Calculated properties

uncovered (110) surface of GeO2 with the rutile structure, ordered monolayer of the amine C18H39N (R-NH2 → RNH2*, R = octadecyl), coverage 2.8 molecules nm⁻², 1 per surface cell by r2SCAN+rVV10 on rev-vdW-DF2 geometries (remark: this kind of calculation missed its lab check; sensitive to the slab's thickness; such changes were mostly too negative) → work function shift ΔΦ on coating (vacuum-level step, excluding band bending) -2.82 eV
theta-Al2O3, Si on the Al site paired with Mg on the Al site, charge 0, C1 symmetry, local vibrational mode: the only one, mainly a stretch of O-Si by PBEsol at r2SCAN's lattice (remark: its lab check passed, but had no case like this; may lie within the host's longitudinal optical band) → harmonic vibrational frequency 980 cm^-1
rutile SnO2, Ni on the Sn site, charge -1, spin 3/2, about D2h symmetry, nucleus: Sn with 6 O at 2.06 to 2.07 Å, 5.74 Å from the atom with the most spin, mean of 8 alike by DD-PBE0 on HSE06 geometries (remark: the ground state is unsure; the isotropic part lacks core polarization) → Fermi contact term of the ¹¹⁹Sn hyperfine interaction 1.95 MHz, ¹¹⁹Sn dipolar hyperfine coupling T (A∥ = a_iso + 2T) -0.15 MHz
reaction Ru(CO)4* → Ru(CO)3* + CO* on Ru/Si-terminated CsCl-type RuSi(110) precovered with 16.5 Ru per nm², supercell area of 0.97 nm² by harmonic transition-state theory on r2SCAN+rVV10//rev-vdW-DF2 (remark: the same calculation in rev-vdW-DF2 missed its lab check on clean surfaces' barriers; the program warned about an electronic state; an adsorbed state may be short-lived; it may split as it lands; may be too fast, as any rise to the separated fragments isn't counted) → log10 of the rate constant of the forward reaction in s⁻¹ at 200 °C 12.6, log10 of the rate constant of the forward reaction in s⁻¹ at 300 °C 12.6, log10 of the rate constant of the forward reaction in s⁻¹ at 400 °C 12.6
diffusion of the interstitial N along the coincidence interface of tetragonal MoSi2(110) with N-terminated WC-type TaN(0001), matched at 4:9 surface cells, rotated by 0.1°, TaN strained by 2.8% and 2.5% by RPBE (remark: the same calculation in r2SCAN missed its lab check; an idealized interface; some host atoms leave their sites in the lowest form) → barrier height for diffusive migration along [-111] 1.96 eV, activation energy for in-plane migration normal to [-111] 1.96 eV, lowest-direction migration energy relative to bulk 1.09 eV, migration barrier in the easiest direction minus the bulk's, plus the segregation energy -2.22 eV
wurtzite GaN, Li on the Ga site paired with Fe on the Ga site, charge +1, spin 3, about Cs symmetry, nucleus: Ga with 4 N at 1.93 to 1.95 Å, 5.57 Å from the atom with the most spin, mean of 2 alike by HSE06 (remark: may be spin-contaminated) → nuclear quadrupole coupling constant (NQCC) of gallium-69 14.3 MHz, electric field gradient asymmetry parameter 0.08, net unpaired spin inside the atomic Voronoi polyhedron -0.007 electrons, l = 0 projected spin population in the atom's PAW sphere -0.006 electrons, PAW-sphere p spin population of the atom -0.011 electrons, d contribution to the site's PAW-sphere spin magnetisation 0.009 electrons
clean (110)-oriented InP surface, reaction As(CH3)3(g) → As(CH3)2* + CH3* (dissociative adsorption; As(CH3)2 goes to the P atom and CH3 to the In atom) at two bonded surface atoms (bare In and bare P), cell area 1.47 nm² by RPBE//r2SCAN+rVV10 (remark: r2SCAN+rVV10 missed its lab check on barriers; a higher saddle may lie on the way; a lower path may exist) → E_act (adsorbed reactants → TS) 2.51 eV, ΔE‡ relative to separated reactants 2.25 eV, Ea (reverse) 2.26 eV
SiO2/Si(001) (model 2), Si dangling bond (backed by three Si, a centre of the Pb family) with added H near the interface, 1.3 Å on the silicon side of interface no. 2 by r2SCAN (remark: one site in one model; shallow levels aren't counted; a lower structure may be missing) → stable charge state throughout the Si band gap 0.00 e
vacancy on an O site with H incorporated, near the interface of Al2O3 on 4H-SiC(0001), 0.8 Å into the a-Al2O3 from interface 1, (0001) Si face of 4H-SiC in contact with Al2O3 by r2SCAN (remark: one site in one model; this method missed its lab check) → Si-H bond distance, charge state +1 1.528 Å, silicon–hydrogen harmonic stretching wavenumber, charge state +1 1950 cm^-1, Si-H stretching-mode wavenumber including anharmonicity, charge state +1 1880 cm^-1, harmonic ν̃(Si–D) for defect charge +1 1403 cm^-1, anharmonically corrected Si-D stretch wavenumber for charge state +1 1366 cm^-1
gas-phase reaction Ru(EtCp)(dmpd) + Si(NH2)4 → Ru(EtCp)(NH2) + Si(NH2)3(CH(C(CH2)(CH3))2), second reactant: a molecular model of an amino group; surface modeled: silicon nitride; dmpd: 2,4-dimethylpentadienyl by ωB97X-D3(BJ) → ΔS_rxn at 298 K and 1 bar 62.6 J/(mol K), change in zero-point energy on reaction -9.0 kJ/mol
bare 4H-SiC(11-20), Cl atom (bonded to Si of the surface) of reacted BCl3 (split into BCl2 (on C and Si) and Cl (on Si)), coverage 0.93 per nm² by PBEsol ΔSCF on r2SCAN+rVV10 geometries (remark: not checked against measurements; other products may be lower) → Cl 2p3/2 binding energy minus that of Cl bonded to B in gaseous BCl3 -2.66 eV
aqueous conversion of [Sn(HPO4)(OH)(H2O)]⁻ (trigonal pyramidal, singlet, ligand bound by 1 phosphoryl O, protonated at phosphoryl O) to [Sn(H2PO4)(OH)2]⁻ (trigonal pyramidal, singlet, ligand bound by 1 phosphoryl O, protonated at phosphoryl O ×2), balanced by liquid water; ligand, in any protonation state: phosphate by ωB97M-V/SMD//B3LYP-D4 with 12 explicit outer waters and a learned potential's vibrations (remark: not checked against measurements; unsure by about 10 kJ/mol) → ΔG⦵ at 25 °C 7.0 kJ/mol